Simulation summary

Crystal  Case  Method  Remark  Result
clean monoclinic HfO2(-111)  ordered monolayer of the phosphonic acid C6H6F9O3P (R-PO(OH)2 → RPO3H* + H*, R = 1H,1H,2H,2H-perfluorohexyl, H* on a surface anion), 2.29 molecules per nm², 1 per cell  BEEF-vdW on rev-vdW-DF2 geometries  not checked against measurements; protons moved, so the layer isn't quite the equation's product  average reaction energy per adsorbate (uncoated surface and gas as reference, negative = favourable) -3.49 eV
pristine Mo(110)  ordered monolayer of the alkyne C20H38 (R-C≡CH → RCC* + ½ H2, R = octadecyl), 3.58 molecules per nm², 1 per cell  optB88-vdW on rev-vdW-DF2 geometries  not checked against measurements  average reaction energy per adsorbate (uncoated surface and gas as reference, negative = favourable) -5.31 eV
pristine Ru(0001)  ordered monolayer of the thiol C7H8S (R-SH → RS* + ½ H2, R = benzyl), 3.97 molecules per nm², 2 per cell  rev-vdW-DF2  not checked against measurements  average reaction energy per adsorbate (uncoated surface and gas as reference, negative = favourable) -2.56 eV; grafting energy per unit area from the vapour onto the ungrafted surface (negative = favourable) -10.2 eV/nm²; work function Φ of the uncoated substrate 5.36 eV
pristine W(110)  ordered monolayer of the phosphonic acid C8H19O3P (R-PO(OH)2 → RPO3* + H2, R = octyl), 4.04 molecules per nm², 2 per cell  optB88-vdW on rev-vdW-DF2 geometries  not checked against measurements  average reaction energy per adsorbate (uncoated surface and gas as reference, negative = favourable) -4.30 eV
(0001) face of beta-Si3N4 covered with 6.0 OH and 6.0 NH per nm²  ordered monolayer of the silanetriol C18H40O3Si (O-H* + R-Si(OH)3 → O-Si(OH)2R* + H2O, R = octadecyl), 2 molecules per nm², 1 per cell  BEEF-vdW on rev-vdW-DF2 geometries  not checked against measurements; the silanes aren't cross-linked  average reaction energy per adsorbate (uncoated surface and gas as reference, negative = favourable) -1.78 eV
uncoated TiN(100) substrate  ordered monolayer of the thiol C12H10S (R-SH → RS* + ½ H2, R = biphenyl-4-yl), 4.48 molecules per nm², 2 per cell  optB88-vdW on rev-vdW-DF2 geometries  not checked against measurements  average reaction energy per adsorbate (uncoated surface and gas as reference, negative = favourable) -2.04 eV
pristine Cu(111)  ordered monolayer of the thiol C12H26S (R-SH → RS* + ½ H2, R = dodecyl), 5.21 molecules per nm², 2 per cell  BEEF-vdW on rev-vdW-DF2 geometries  not checked against measurements; without the metal adatoms that real thiolates bind  average reaction energy per adsorbate (uncoated surface and gas as reference, negative = favourable) -1.28 eV
Al2O3(0001) (α phase, clean surface)  ordered monolayer of the sulfonic acid C18H38O3S (R-SO3H → RSO3* + H*, R = octadecyl, H* on a surface anion), 5.11 molecules per nm², 1 per cell  rev-vdW-DF2  not checked against measurements  average reaction energy per adsorbate (uncoated surface and gas as reference, negative = favourable) -3.73 eV; grafting energy per unit area from the vapour onto the ungrafted surface (negative = favourable) -19.1 eV/nm²
bare Cu2O(111)  ordered monolayer of the phosphonic acid C4H11O3P (R-PO(OH)2 → RPO3H* + H*, R = butyl, H* on a surface anion), 3.23 molecules per nm², 1 per cell  BEEF-vdW on rev-vdW-DF2 geometries  not checked against measurements; a non-stoichiometric surface may be more stable; includes a rearrangement of the surface  average reaction energy per adsorbate (uncoated surface and gas as reference, negative = favourable) -2.19 eV
4H-SiC(0001), with one OH on each top Si atom  ordered monolayer of the silanetriol C18H40O3Si (O-H* + R-Si(OH)3 → O-Si(OH)2R* + H2O, R = octadecyl), 4.07 molecules per nm², 1 per cell  BEEF-vdW on rev-vdW-DF2 geometries  not checked against measurements; on the hexagonally stacked one of this polytype's two terraces; the silanes aren't cross-linked  average reaction energy per adsorbate (uncoated surface and gas as reference, negative = favourable) -1.06 eV
pristine Pt(111)  ordered monolayer of the thiol C12H10S (R-SH → RS* + ½ H2, R = biphenyl-4-yl), 3.75 molecules per nm², 1 per cell  r2SCAN+rVV10 on rev-vdW-DF2 geometries  not checked against measurements  average reaction energy per adsorbate (uncoated surface and gas as reference, negative = favourable) -2.38 eV; work function Φ of the uncoated substrate 5.82 eV
bare Ag(111)  ordered monolayer of the phosphonic acid C8H19O3P (R-PO(OH)2 → RPO3H* + ½ H2, R = octyl), 3.97 molecules per nm², 2 per cell  optB88-vdW on rev-vdW-DF2 geometries  not checked against measurements  average reaction energy per adsorbate (uncoated surface and gas as reference, negative = favourable) -2.12 eV
uncoated GaN(10-10) substrate  ordered monolayer of the thiol C18H38S (R-SH → RS* + H*, R = octadecyl, H* on a surface anion), 3.04 molecules per nm², 1 per cell  rev-vdW-DF2  not checked against measurements  average reaction energy per adsorbate (uncoated surface and gas as reference, negative = favourable) -4.19 eV; grafting energy per unit area from the vapour onto the ungrafted surface (negative = favourable) -12.7 eV/nm²
pristine Rh(111)  ordered monolayer of the thiol C4H10S (R-SH → RS* + ½ H2, R = butyl), 4.02 molecules per nm², 1 per cell  optB88-vdW on rev-vdW-DF2 geometries  not checked against measurements  average reaction energy per adsorbate (uncoated surface and gas as reference, negative = favourable) -2.32 eV
bare rutile SnO2(110)  ordered monolayer of the phosphonic acid C18H39O3P (R-PO(OH)2 → RPO3H* + H*, R = octadecyl, H* on a surface anion), 4.66 molecules per nm², 2 per cell  BEEF-vdW on rev-vdW-DF2 geometries  not checked against measurements; sensitive to the slab's thickness; not every molecule is bonded to the surface; protons moved, so the layer isn't quite the equation's product  average reaction energy per adsorbate (uncoated surface and gas as reference, negative = favourable) -3.07 eV
SiO2(101) (α-cristobalite, 4.9 single Si-OH/nm²)  ordered monolayer of the silanetriol C12H25F3O3Si (O-H* + R-Si(OH)3 → O-Si(OH)2R* + H2O, R = 12,12,12-trifluorododecyl), 2.45 molecules per nm², 1 per cell  rev-vdW-DF2  not checked against measurements; the silanes aren't cross-linked  average reaction energy per adsorbate (uncoated surface and gas as reference, negative = favourable) -1.63 eV; grafting energy per unit area from the vapour onto the ungrafted surface (negative = favourable) -4.0 eV/nm²
bare Au(111)  ordered monolayer of the thiol C18H38S (R-SH → RS* + ½ H2, R = octadecyl), 4.58 molecules per nm², 1 per cell  BEEF-vdW on rev-vdW-DF2 geometries  not checked against measurements; without the metal adatoms that real thiolates bind; without the herringbone reconstruction  average reaction energy per adsorbate (uncoated surface and gas as reference, negative = favourable) -1.28 eV
bare monoclinic WO3(001)  ordered monolayer of the carboxylic acid C5H10O2 (R-COOH → RCOO* + H*, R = butyl, H* on a surface anion), 1.84 molecules per nm², 1 per cell  optB88-vdW on rev-vdW-DF2 geometries  not checked against measurements; protons moved, so the layer isn't quite the equation's product  average reaction energy per adsorbate (uncoated surface and gas as reference, negative = favourable) -1.80 eV
anatase-type TiO2 with a clean exposed (101) plane  ordered monolayer of the thiol C4H10S (R-SH → RS* + H*, R = butyl, H* on a surface anion), 3.45 molecules per nm², 2 per cell  r2SCAN+rVV10 on rev-vdW-DF2 geometries  not checked against measurements; protons moved, so the layer isn't quite the equation's product  average reaction energy per adsorbate (uncoated surface and gas as reference, negative = favourable) -1.13 eV